DFT results

r2SCAN gives LuCo3 in No. 166 a net magnetization of 1.06 Bohr magnetons per atom.
r2SCAN gives Os3Al2 in No. 139 a net magnetization of 0.00 Bohr magnetons per atom.
r2SCAN predicts that Ca3Pa2Si10 in R-3m has a net magnetization of 0.00 Bohr magnetons per atom.
PBE predicts that PtHg4 in No. 229 has a net magnetization of 0.00 Bohr magnetons per atom.
r2SCAN predicts that Nd5GeSb3 in No. 193 (remark: 4f moments left out) has a net magnetization of 0.21 Bohr magnetons per atom.
r2SCAN+U predicts that Mn11SiO24 in No. 65 has a net magnetization of 0.00 Bohr magnetons per atom.
r2SCAN+rVV10 gives K2CoSe2 in No. 72 a net magnetization of 0.00 Bohr magnetons per atom.
HSE06 predicts that Y2Mg6S9 in C2/m has a net magnetization of 0.00 Bohr magnetons per atom.